When atomically smooth, adsorbate-free Si-terminated LuSi(110) with the CrB structure (cleaved so that the top layer lies 0.60 Å above the next layer, (Si), 1×1 cell) is calculated with LAK + Boltzmann transport (remark: the same calculation in r2SCAN missed its lab check on pure metals), the diffuseness 1 - p of electron scattering (share of drift momentum lost, 0 if specular) is 0.646, the added resistivity times thickness per surface of a thick film (averaged over current directions) is 18.10 μΩ cm nm, the added resistivity times thickness per surface of a thick film (current along [001]) is 1.43 μΩ cm nm, the added resistivity times thickness per surface of a thick film (current along [1-10]) is 34.71 μΩ cm nm, the diffuseness 1 - p of electron scattering (share of drift momentum lost, 0 if specular) (before relaxation) is 0.645 and the added resistivity times thickness per surface of a thick film (if it were fully diffuse) is 28.02 μΩ cm nm.